Calculated properties

rhombohedral MoS<sub>2</sub>, manganese atom occupying a molybdenum lattice site by HSE06 → d<sub>NN</sub>(Mn–S) at q = 0 2.32 Å, displacement of Mn from the lattice site in charge state 0 0.11 Å, d<sub>NN</sub>(Mn–S) at q = -1 2.32 Å, displacement of Mn from the lattice site in charge state -1 0.13 Å, d<sub>NN</sub>(Mn–S) at q = -2 2.31 Å, displacement of Mn from the lattice site in charge state -2 0.01 Å